Simulation summary

crystal & space group & system & functional & remark & result \\
\hline
cubic C$_{4}$H$_{12}$Br$_{4}$FeN & F-43m & - & LDA & - & net spin moment 0.23 μB/atom \\
C5H16N2O10P2 & P-1 & at 2 GPa & rVV10 & doubtful & effective mass of electrons 8.60 m₀ \\
tetragonal tantalum molybdenum oxide Ta$_{3}$MoO$_{8}$ & I4/mmm & - & HISS & - & volume per atom 10.1 Å³/atom \\
trigonal intermetallic Ni$_{2}$Co$_{4}$Al$_{3}$ & P-3m1 & - & vdW-DF-cx+SOC & - & DOS within ~0.2 eV of E$_{F}$ 1.248 states/eV per atom; maximum spin magnetic moment on a single atom 0.988 μB; largest magnitude of the atomic orbital moment μ$_{L}$ 0.050 μB \\
orthorhombic gold silver antimonide Au$_{4}$AgSb & Cmmm & - & HSE06 & - & E$_{f}$ 0.03 eV/atom \\
InAl2BAs4 & Cm & - & LAK & doubtful: it includes the strain energy of another functional's geometry & E$_{f}$ -0.20 eV/atom \\
KNaBeGeI6 & R3 & - & PBEsol & - & E$_{f}$ -0.95 eV/atom \\
tetragonal yttrium niobate & - & - & HSE06 & - & absorption edge at α = 10 μm⁻¹ 5.841 eV; R(589 nm) 12.71 %; refractive index n (λ = 589 nm) 2.108; Im(ñ) at 589 nm 0.000; refractive index n (λ = 193 nm) 2.961; Im(ñ) at 193 nm 0.823 \\